gaseous RhCl4, name: rhodium tetrachloride | G0W0@ωB97X-D3(BJ)//ωB97X-D3(BJ) (remark: not checked against measurements) | ionization energy of occupied level 7, counted from the highest, degenerate levels grouped: 12.7 eV | ionization energy of occupied level 8, counted from the highest, degenerate levels grouped: 13.0 eV | ionization energy of occupied level 9, counted from the highest, degenerate levels grouped: 13.3 eV | ionization energy of occupied level 10, counted from the highest, degenerate levels grouped: 14.0 eV | ionization energy of occupied level 11, counted from the highest, degenerate levels grouped: 14.2 eV | ionization energy of occupied level 12, counted from the highest, degenerate levels grouped: 14.6 eV
gaseous As(NH2), name: amidoarsenic | G0W0@ωB97X-D3(BJ)//ωB97X-D3(BJ) (remark: not checked against measurements; a ground state's spin is unsure) | ionization energy of occupied level 7, counted from the highest, degenerate levels grouped: 17.0 eV | ionization energy of occupied level 8, counted from the highest, degenerate levels grouped: 17.9 eV | ionization energy of occupied level 9, counted from the highest, degenerate levels grouped: 19.1 eV | ionization energy of occupied level 10, counted from the highest, degenerate levels grouped: 27.1 eV
gaseous Hf(MeCp)Me, name: methyl(methylcyclopentadienyl)hafnium | G0W0@ωB97X-D3(BJ)//ωB97X-D3(BJ) (remark: not checked against measurements; spin-contaminated) | ionization energy of occupied level 7, counted from the highest, degenerate levels grouped: 13.3 eV | ionization energy of occupied level 8, counted from the highest, degenerate levels grouped: 13.7 eV | ionization energy of occupied level 9, counted from the highest, degenerate levels grouped: 14.8 eV | ionization energy of occupied level 10, counted from the highest, degenerate levels grouped: 14.8 eV | ionization energy of occupied level 11, counted from the highest, degenerate levels grouped: 16.9 eV | ionization energy of occupied level 12, counted from the highest, degenerate levels grouped: 17.8 eV
gaseous Hdmamp, name: 1-dimethylamino-2-methyl-2-propanol | G0W0@ωB97X-D3(BJ)//ωB97X-D3(BJ) | ionization energy of occupied level 7, counted from the highest, degenerate levels grouped: 13.9 eV | ionization energy of occupied level 8, counted from the highest, degenerate levels grouped: 14.2 eV | ionization energy of occupied level 9, counted from the highest, degenerate levels grouped: 14.9 eV | ionization energy of occupied level 10, counted from the highest, degenerate levels grouped: 15.6 eV | ionization energy of occupied level 11, counted from the highest, degenerate levels grouped: 16.3 eV | ionization energy of occupied level 12, counted from the highest, degenerate levels grouped: 16.9 eV
gaseous WCl5(NCMe), name: (acetonitrile)pentachlorotungsten | G0W0@ωB97X-D3(BJ)//ωB97X-D3(BJ) (remark: not checked against measurements) | ionization energy of occupied level 7, counted from the highest, degenerate levels grouped: 12.6 eV | ionization energy of occupied level 8, counted from the highest, degenerate levels grouped: 12.7 eV | ionization energy of occupied level 9, counted from the highest, degenerate levels grouped: 12.9 eV | ionization energy of occupied level 10, counted from the highest, degenerate levels grouped: 13.2 eV | ionization energy of occupied level 11, counted from the highest, degenerate levels grouped: 13.3 eV | ionization energy of occupied level 12, counted from the highest, degenerate levels grouped: 13.7 eV
gaseous ScCl2(NEtMe), name: dichloro(ethylmethylamido)scandium | G0W0@ωB97X-D3(BJ)//ωB97X-D3(BJ) (remark: not checked against measurements) | ionization energy of occupied level 7, counted from the highest, degenerate levels grouped: 12.5 eV | ionization energy of occupied level 8, counted from the highest, degenerate levels grouped: 12.9 eV | ionization energy of occupied level 9, counted from the highest, degenerate levels grouped: 13.5 eV | ionization energy of occupied level 10, counted from the highest, degenerate levels grouped: 14.3 eV | ionization energy of occupied level 11, counted from the highest, degenerate levels grouped: 14.4 eV | ionization energy of occupied level 12, counted from the highest, degenerate levels grouped: 15.2 eV
gaseous TaCl4(hfac), name: tetrachloro(hexafluoroacetylacetonato)tantalum | G0W0@ωB97X-D3(BJ)//ωB97X-D3(BJ) (remark: not checked against measurements) | ionization energy of occupied level 7, counted from the highest, degenerate levels grouped: 12.9 eV | ionization energy of occupied level 8, counted from the highest, degenerate levels grouped: 13.2 eV | ionization energy of occupied level 9, counted from the highest, degenerate levels grouped: 13.4 eV | ionization energy of occupied level 10, counted from the highest, degenerate levels grouped: 13.7 eV | ionization energy of occupied level 11, counted from the highest, degenerate levels grouped: 14.0 eV | ionization energy of occupied level 12, counted from the highest, degenerate levels grouped: 14.1 eV
gaseous B(OEt)2, name: diethoxoboron | G0W0@ωB97X-D3(BJ)//ωB97X-D3(BJ) (remark: not checked against measurements) | ionization energy of occupied level 7, counted from the highest, degenerate levels grouped: 13.8 eV | ionization energy of occupied level 8, counted from the highest, degenerate levels grouped: 14.2 eV | ionization energy of occupied level 9, counted from the highest, degenerate levels grouped: 14.8 eV | ionization energy of occupied level 10, counted from the highest, degenerate levels grouped: 15.2 eV | ionization energy of occupied level 11, counted from the highest, degenerate levels grouped: 16.1 eV | ionization energy of occupied level 12, counted from the highest, degenerate levels grouped: 16.5 eV
gaseous RuOF3, name: trifluorooxoruthenium | G0W0@ωB97X-D3(BJ)//ωB97X-D3(BJ) (remark: not checked against measurements) | ionization energy of occupied level 7, counted from the highest, degenerate levels grouped: 15.8 eV | ionization energy of occupied level 8, counted from the highest, degenerate levels grouped: 16.7 eV | ionization energy of occupied level 9, counted from the highest, degenerate levels grouped: 17.2 eV | ionization energy of occupied level 10, counted from the highest, degenerate levels grouped: 17.5 eV | ionization energy of occupied level 11, counted from the highest, degenerate levels grouped: 17.7 eV | ionization energy of occupied level 12, counted from the highest, degenerate levels grouped: 18.0 eV
gaseous ZrCl3(NEt2), name: trichloro(diethylamido)zirconium | G0W0@ωB97X-D3(BJ)//ωB97X-D3(BJ) (remark: not checked against measurements) | ionization energy of occupied level 7, counted from the highest, degenerate levels grouped: 13.1 eV | ionization energy of occupied level 8, counted from the highest, degenerate levels grouped: 13.4 eV | ionization energy of occupied level 9, counted from the highest, degenerate levels grouped: 13.7 eV | ionization energy of occupied level 10, counted from the highest, degenerate levels grouped: 14.1 eV | ionization energy of occupied level 11, counted from the highest, degenerate levels grouped: 15.0 eV | ionization energy of occupied level 12, counted from the highest, degenerate levels grouped: 16.9 eV
gaseous Rh(iPr-amd), name: (N,N'-diisopropylacetamidinato)rhodium | G0W0@ωB97X-D3(BJ)//ωB97X-D3(BJ) (remark: not checked against measurements; a ground state's spin is unsure; spin-contaminated) | ionization energy of occupied level 7, counted from the highest, degenerate levels grouped: 10.1 eV | ionization energy of occupied level 8, counted from the highest, degenerate levels grouped: 10.9 eV | ionization energy of occupied level 9, counted from the highest, degenerate levels grouped: 11.0 eV | ionization energy of occupied level 10, counted from the highest, degenerate levels grouped: 11.2 eV | ionization energy of occupied level 11, counted from the highest, degenerate levels grouped: 12.1 eV | ionization energy of occupied level 12, counted from the highest, degenerate levels grouped: 12.4 eV
gaseous TaOF, name: fluorooxotantalum | G0W0@ωB97X-D3(BJ)//ωB97X-D3(BJ) (remark: not checked against measurements; spin-contaminated) | ionization energy of occupied level 7, counted from the highest, degenerate levels grouped: 28.0 eV | ionization energy of occupied level 8, counted from the highest, degenerate levels grouped: 36.4 eV
gaseous CF3CH=CHF, name: (E)-1,3,3,3-tetrafluoropropene | G0W0@ωB97X-D3(BJ)//ωB97X-D3(BJ) | ionization energy of occupied level 7, counted from the highest, degenerate levels grouped: 17.3 eV | ionization energy of occupied level 8, counted from the highest, degenerate levels grouped: 17.3 eV | ionization energy of occupied level 9, counted from the highest, degenerate levels grouped: 18.7 eV | ionization energy of occupied level 10, counted from the highest, degenerate levels grouped: 19.9 eV
gaseous ZrCp(NMe2), name: (cyclopentadienyl)(dimethylamido)zirconium | G0W0@ωB97X-D3(BJ)//ωB97X-D3(BJ) (remark: not checked against measurements) | ionization energy of occupied level 7, counted from the highest, degenerate levels grouped: 13.0 eV | ionization energy of occupied level 8, counted from the highest, degenerate levels grouped: 13.1 eV | ionization energy of occupied level 9, counted from the highest, degenerate levels grouped: 13.4 eV | ionization energy of occupied level 10, counted from the highest, degenerate levels grouped: 13.6 eV | ionization energy of occupied level 11, counted from the highest, degenerate levels grouped: 13.7 eV | ionization energy of occupied level 12, counted from the highest, degenerate levels grouped: 14.9 eV
gaseous SiI(OMe), name: iodo(methoxo)silicon | G0W0@ωB97X-D3(BJ)//ωB97X-D3(BJ) (remark: not checked against measurements) | ionization energy of occupied level 7, counted from the highest, degenerate levels grouped: 20.9 eV | ionization energy of occupied level 8, counted from the highest, degenerate levels grouped: 23.3 eV | ionization energy of occupied level 9, counted from the highest, degenerate levels grouped: 31.9 eV
gaseous Ti(tBu)(OMe)3, name: (tert-butyl)trimethoxotitanium | G0W0@ωB97X-D3(BJ)//ωB97X-D3(BJ) (remark: not checked against measurements) | ionization energy of occupied level 7, counted from the highest, degenerate levels grouped: 13.3 eV | ionization energy of occupied level 8, counted from the highest, degenerate levels grouped: 14.6 eV | ionization energy of occupied level 9, counted from the highest, degenerate levels grouped: 14.8 eV | ionization energy of occupied level 10, counted from the highest, degenerate levels grouped: 15.0 eV | ionization energy of occupied level 11, counted from the highest, degenerate levels grouped: 15.1 eV | ionization energy of occupied level 12, counted from the highest, degenerate levels grouped: 15.3 eV
gaseous Ge(NCO)4, name: tetrakis(isocyanato)germane | G0W0@ωB97X-D3(BJ)//ωB97X-D3(BJ) | ionization energy of occupied level 7, counted from the highest, degenerate levels grouped: 18.1 eV | ionization energy of occupied level 8, counted from the highest, degenerate levels grouped: 18.9 eV
gaseous GeF(dmamp), name: (1-dimethylamino-2-methyl-2-propoxo)fluorogermanium | G0W0@ωB97X-D3(BJ)//ωB97X-D3(BJ) | ionization energy of occupied level 7, counted from the highest, degenerate levels grouped: 12.9 eV | ionization energy of occupied level 8, counted from the highest, degenerate levels grouped: 13.1 eV | ionization energy of occupied level 9, counted from the highest, degenerate levels grouped: 13.3 eV | ionization energy of occupied level 10, counted from the highest, degenerate levels grouped: 13.4 eV | ionization energy of occupied level 11, counted from the highest, degenerate levels grouped: 13.9 eV | ionization energy of occupied level 12, counted from the highest, degenerate levels grouped: 14.1 eV
gaseous PH(iPr), name: hydrido(isopropyl)phosphorus | G0W0@ωB97X-D3(BJ)//ωB97X-D3(BJ) (remark: not checked against measurements) | ionization energy of occupied level 7, counted from the highest, degenerate levels grouped: 14.0 eV | ionization energy of occupied level 8, counted from the highest, degenerate levels grouped: 14.5 eV | ionization energy of occupied level 9, counted from the highest, degenerate levels grouped: 15.1 eV | ionization energy of occupied level 10, counted from the highest, degenerate levels grouped: 15.8 eV | ionization energy of occupied level 11, counted from the highest, degenerate levels grouped: 18.2 eV | ionization energy of occupied level 12, counted from the highest, degenerate levels grouped: 18.6 eV
gaseous furan | G0W0@ωB97X-D3(BJ)//ωB97X-D3(BJ) | ionization energy of occupied level 7, counted from the highest, degenerate levels grouped: 15.5 eV | ionization energy of occupied level 8, counted from the highest, degenerate levels grouped: 18.3 eV | ionization energy of occupied level 9, counted from the highest, degenerate levels grouped: 19.1 eV | ionization energy of occupied level 10, counted from the highest, degenerate levels grouped: 19.8 eV
gaseous SiH(SiH3)2, name: hydridobis(silyl)silicon | G0W0@ωB97X-D3(BJ)//ωB97X-D3(BJ) (remark: not checked against measurements) | ionization energy of occupied level 7, counted from the highest, degenerate levels grouped: 15.6 eV | ionization energy of occupied level 8, counted from the highest, degenerate levels grouped: 16.1 eV | ionization energy of occupied level 9, counted from the highest, degenerate levels grouped: 18.0 eV | ionization energy of occupied level 10, counted from the highest, degenerate levels grouped: 18.7 eV
gaseous BFCl2, name: dichlorofluoroborane | G0W0@ωB97X-D3(BJ)//ωB97X-D3(BJ) | ionization energy of occupied level 7, counted from the highest, degenerate levels grouped: 17.4 eV | ionization energy of occupied level 8, counted from the highest, degenerate levels grouped: 17.8 eV | ionization energy of occupied level 9, counted from the highest, degenerate levels grouped: 20.0 eV
gaseous IrMe(CO), name: carbonyl(methyl)iridium | G0W0@ωB97X-D3(BJ)//ωB97X-D3(BJ) (remark: not checked against measurements) | ionization energy of occupied level 7, counted from the highest, degenerate levels grouped: 14.4 eV | ionization energy of occupied level 8, counted from the highest, degenerate levels grouped: 15.3 eV | ionization energy of occupied level 9, counted from the highest, degenerate levels grouped: 16.0 eV | ionization energy of occupied level 10, counted from the highest, degenerate levels grouped: 18.8 eV | ionization energy of occupied level 11, counted from the highest, degenerate levels grouped: 22.3 eV | ionization energy of occupied level 12, counted from the highest, degenerate levels grouped: 34.0 eV
gaseous Mo(CO)3(CNMe), name: tricarbonyl(methyl isocyanide)molybdenum | G0W0@ωB97X-D3(BJ)//ωB97X-D3(BJ) (remark: not checked against measurements) | ionization energy of occupied level 7, counted from the highest, degenerate levels grouped: 14.3 eV | ionization energy of occupied level 8, counted from the highest, degenerate levels grouped: 14.7 eV | ionization energy of occupied level 9, counted from the highest, degenerate levels grouped: 14.9 eV | ionization energy of occupied level 10, counted from the highest, degenerate levels grouped: 16.9 eV | ionization energy of occupied level 11, counted from the highest, degenerate levels grouped: 17.4 eV | ionization energy of occupied level 12, counted from the highest, degenerate levels grouped: 17.9 eV
gaseous GeMe2Et, name: ethyldimethylgermanium | G0W0@ωB97X-D3(BJ)//ωB97X-D3(BJ) (remark: not checked against measurements) | ionization energy of occupied level 7, counted from the highest, degenerate levels grouped: 13.8 eV | ionization energy of occupied level 8, counted from the highest, degenerate levels grouped: 14.1 eV | ionization energy of occupied level 9, counted from the highest, degenerate levels grouped: 14.5 eV | ionization energy of occupied level 10, counted from the highest, degenerate levels grouped: 15.3 eV | ionization energy of occupied level 11, counted from the highest, degenerate levels grouped: 15.6 eV | ionization energy of occupied level 12, counted from the highest, degenerate levels grouped: 16.1 eV
gaseous HfO(OH)2, name: dihydroxooxohafnium | G0W0@ωB97X-D3(BJ)//ωB97X-D3(BJ) (remark: not checked against measurements) | ionization energy of occupied level 7, counted from the highest, degenerate levels grouped: 16.8 eV | ionization energy of occupied level 8, counted from the highest, degenerate levels grouped: 25.9 eV | ionization energy of occupied level 9, counted from the highest, degenerate levels grouped: 30.3 eV
gaseous Hf(OMe)4(AsH3), name: (arsine)tetramethoxohafnium | G0W0@ωB97X-D3(BJ)//ωB97X-D3(BJ) (remark: not checked against measurements) | ionization energy of occupied level 7, counted from the highest, degenerate levels grouped: 14.8 eV | ionization energy of occupied level 8, counted from the highest, degenerate levels grouped: 14.8 eV | ionization energy of occupied level 9, counted from the highest, degenerate levels grouped: 14.9 eV | ionization energy of occupied level 10, counted from the highest, degenerate levels grouped: 15.1 eV | ionization energy of occupied level 11, counted from the highest, degenerate levels grouped: 15.2 eV | ionization energy of occupied level 12, counted from the highest, degenerate levels grouped: 15.4 eV
gaseous HfEtCl3, name: trichloro(ethyl)hafnium | G0W0@ωB97X-D3(BJ)//ωB97X-D3(BJ) (remark: not checked against measurements) | ionization energy of occupied level 7, counted from the highest, degenerate levels grouped: 13.4 eV | ionization energy of occupied level 8, counted from the highest, degenerate levels grouped: 13.9 eV | ionization energy of occupied level 9, counted from the highest, degenerate levels grouped: 15.0 eV | ionization energy of occupied level 10, counted from the highest, degenerate levels grouped: 15.7 eV | ionization energy of occupied level 11, counted from the highest, degenerate levels grouped: 20.4 eV | ionization energy of occupied level 12, counted from the highest, degenerate levels grouped: 24.2 eV
gaseous FeI2(CO)2, name: dicarbonyldiiodoiron | G0W0@ωB97X-D3(BJ)//ωB97X-D3(BJ) (remark: not checked against measurements; a ground state's spin is unsure) | ionization energy of occupied level 7, counted from the highest, degenerate levels grouped: 10.3 eV | ionization energy of occupied level 8, counted from the highest, degenerate levels grouped: 10.4 eV | ionization energy of occupied level 9, counted from the highest, degenerate levels grouped: 10.5 eV | ionization energy of occupied level 10, counted from the highest, degenerate levels grouped: 11.1 eV | ionization energy of occupied level 11, counted from the highest, degenerate levels grouped: 12.0 eV | ionization energy of occupied level 12, counted from the highest, degenerate levels grouped: 12.0 eV
gaseous CrF2, name: chromium difluoride | G0W0@ωB97X-D3(BJ)//ωB97X-D3(BJ) (remark: not checked against measurements) | ionization energy of occupied level 7, counted from the highest, degenerate levels grouped: 15.0 eV | ionization energy of occupied level 8, counted from the highest, degenerate levels grouped: 15.4 eV | ionization energy of occupied level 9, counted from the highest, degenerate levels grouped: 15.8 eV | ionization energy of occupied level 10, counted from the highest, degenerate levels grouped: 35.2 eV
gaseous PO2Br, name: bromodioxophosphorus | G0W0@ωB97X-D3(BJ)//ωB97X-D3(BJ) | ionization energy of occupied level 7, counted from the highest, degenerate levels grouped: 15.6 eV | ionization energy of occupied level 8, counted from the highest, degenerate levels grouped: 16.2 eV | ionization energy of occupied level 9, counted from the highest, degenerate levels grouped: 18.8 eV
gaseous CrS2, name: chromium disulfide | G0W0@ωB97X-D3(BJ)//ωB97X-D3(BJ) (remark: not checked against measurements; spin-contaminated) | ionization energy of occupied level 7, counted from the highest, degenerate levels grouped: 10.6 eV | ionization energy of occupied level 8, counted from the highest, degenerate levels grouped: 10.7 eV | ionization energy of occupied level 9, counted from the highest, degenerate levels grouped: 10.8 eV | ionization energy of occupied level 10, counted from the highest, degenerate levels grouped: 10.9 eV | ionization energy of occupied level 11, counted from the highest, degenerate levels grouped: 11.0 eV | ionization energy of occupied level 12, counted from the highest, degenerate levels grouped: 11.3 eV